Calculated properties

| Compound | Space group | Case | Theory | Remark | Result |
|---|---|---|---|---|---|
| disordered RuO<sub>2</sub>/Ru(0001) with 3.8 OH nm⁻², a stand-in for ruthenium's native oxide | - | reaction MoCl5 → MoCl4* + Cl*, 1.57 nm² supercell | rev-vdW-DF2//r2SCAN+rVV10 | r2SCAN+rVV10 missed its lab check on barriers; a lower path may exist; its electronic state is in doubt; one patch of a glass that a learned potential made; other bonds change too | transition-state energy (relative to the separated reactants) -1.75 eV |
| LiZnGe | P-6m2 | r2SCAN structure | DFT-HSE06 | - | mean Fermi velocity 9.29 ×10⁵ m/s |
| Cl on O's site in amorphous In-Ga oxide (In:Ga = 2:1) | - | charge -1, as a chloride ion, with two electrons trapped near it, with Cl bonded to In at 2.46 Å, In at 2.52 Å, In at 2.64 Å, In at 2.98 Å | DFT-r2SCAN | a learned potential made the glass | highest harmonic wavenumber of the defect's atoms, with the host held 320 cm-1; Bader charge of that Cl -0.66 e |
| gaseous Ti(OtBu)2⁺ | - | doublet, cation of: bis(tert-butoxo)titanium | ωB97X-D3(BJ) | - | zero-point energy 6.886 eV |
| gaseous Mg(SMe)2 | - | name: bis(methanethiolato)magnesium | r2SCAN-D4//ωB97X-D3(BJ) | not checked against measurements | vertical ionization energy 8.08 eV; adiabatic ionization energy 8.05 eV; vertical electron affinity 0.20 eV; adiabatic electron affinity 1.01 eV; anion vertical detachment energy 1.63 eV |
| La<sub>11</sub>Ni<sub>4</sub>In<sub>9</sub> intermetallic | Cmmm | at the r2SCAN equilibrium geometry, lattice constants ordered c < a < b | r2SCAN + Boltzmann transport with a constant mean free path | this method missed its lab check; the mean Hall coefficient's sign depends on the scattering that is assumed; may not be converged; the bands' parts of the mean Hall coefficient nearly cancel, so unequal scattering could change even its sign; so anisotropic that a polycrystal's value can lie far from the mean | ordinary weak-field Hall coefficient at 295 K (negative if electron-like) (field along a) -0.221 ×10⁻¹⁰ m³/C; ordinary weak-field Hall coefficient at 295 K (negative if electron-like) (field along b) -2.27 ×10⁻¹⁰ m³/C; ordinary weak-field Hall coefficient at 295 K (negative if electron-like) (field along c) 14.1 ×10⁻¹⁰ m³/C; ordinary weak-field Hall coefficient at 295 K (negative if electron-like) (averaged over directions) 3.88 ×10⁻¹⁰ m³/C |
| the gas-phase addition OsO4 + H2O → OsO3(OH)2 | - | - | CCSD(T)//ωB97X-D3(BJ) | not checked against measurements; its basis overbinds saddles with such heavy atoms, so the barrier is probably too low | activation enthalpy at 298 K (from separated reactants, singlet path) 111.7 kJ/mol |
| gaseous Cu(NH2)2 | - | name: diamidocopper | ωB97M-V//ωB97X-D3(BJ) | not checked against measurements; the double hybrid and the other functionals disagree | vertical electron affinity 1.38 eV; adiabatic electron affinity 1.72 eV; anion vertical detachment energy 2.49 eV |
| surface reaction Co(CH<sub>3</sub>N(CH<sub>2</sub>)CH<sub>2</sub>CH<sub>2</sub>N(CH<sub>3</sub>)CH<sub>3</sub>)(ads) → Co(ads) + CH<sub>3</sub>N(CH<sub>2</sub>)CH<sub>2</sub>CH<sub>2</sub>N(CH<sub>3</sub>)CH<sub>3</sub>(ads) on CoAl(110), Al/Co-terminated | - | - | rev-vdW-DF2 | this method missed its lab check; the program warned about an electronic state; DFT didn't follow the whole path; the saddle is mainly another motion than the bond's breaking | activation barrier from the adsorbed reactant 1.47 eV |
| tantalum nitride TaN | P-6m2 | random substitution of nitrogen by chlorine, defect-to-lattice-site ratio 11.8:100, corresponding to 24% of the nitrogen positions | LDA on PBEsol geometries | the lattice partly rebuilt itself on relaxing; a cell changed shape, which a film might not allow; not fully relaxed | density of states at the Fermi level 0.35 states/(eV atom) |
| the gas-phase dissociation AcOMe⁺ → CH3OC(O)CH2⁺ (rearranged) + H | - | parent molecule: methyl acetate | ωB97M-V//ωB97X-D3(BJ) | not checked against measurements | dissociation energy at 0 K 2.51 eV |
| clean (0001) facet of Ru | - | inhibitor layer of (diethylamino)trimethylsilane (bound by SiMe3(NEt2) → SiC7H18N* + ½ H2), 1.57 nm² supercell | rev-vdW-DF2//r2SCAN+rVV10 | r2SCAN+rVV10 missed its lab check on layers' densities and losses | saturation coverage (until sites run out or further molecules gain over 1.0 eV less than the first) 1.9 molecules per nm² |